{"compound": "SiO2", "space_group": "No. 227", "method": "PBE+D3(BJ)", "mean electron effective mass [m_e]": 1.11, "experiment": "SiO2 (amorphous): electron mass = 0.5 m_e (film, tunnelling effective mass, thermally grown thin oxide, Fowler-Nordheim tunnelling)"}